Simulation summary

When an O atom (bonded to 1 In and 3 Zn; 3.25 Å from the defect) at interstitial H (charge -1; as H on metal; nearest metals Ga at 1.7 Å, Zn at 1.7 Å, Zn at 2.8 Å, Ga at 3.1 Å and Zn at 3.2 Å) in amorphous form of InGaZnO4 is calculated with LAK on r2SCAN geometries (remark: such values missed their lab check; a learned potential made the glass; usually not the lowest form at this charge), the C_Q(¹⁷O) is 2.53 MHz.